Simulation summary

[LDA + Kubo-Greenwood on PBEsol geometries] W (Im-3m), niobium atoms randomly occupying tungsten lattice sites, N_defects/N_sites = 12.0/100, static ions, directional average (remark: the extrapolation to zero broadening is over 20% unsure; spin-orbit coupling, which is left out, would probably raise it): ρ_res = 3.1 micro-ohm cm, ρ_res/c (c = defect concentration) = 0.26 μΩ cm per % of sites
[LDA + Kubo-Greenwood on PBEsol geometries] Al (Fm-3m), argon atoms randomly occupying aluminum lattice sites, N_defects/N_sites = 2.9/100, static ions, directional average (remark: many defects may have changed form on relaxing): ρ_res = 9.3 micro-ohm cm, ρ_res/c (c = defect concentration) = 3.2 μΩ cm per % of sites
[PBEsol + Kubo-Greenwood] TiSi2 (Fddd), randomly placed W atoms on Ti sites, 2.9 per 100 lattice sites, or 9% of the Ti sites, atoms at rest, averaged over directions (remark: the extrapolation to zero broadening is over 20% unsure): ρ_res = 16.4 micro-ohm cm, ρ_res/c (c = defect concentration) = 5.7 μΩ cm per % of sites
[PBEsol + Kubo-Greenwood] Ru (P6_3/mmc), platinum atoms randomly occupying ruthenium lattice sites, N_defects/N_sites = 12.0/100, static ions, directional average: ρ_res = 15.7 micro-ohm cm, ρ_res/c (c = defect concentration) = 1.3 μΩ cm per % of sites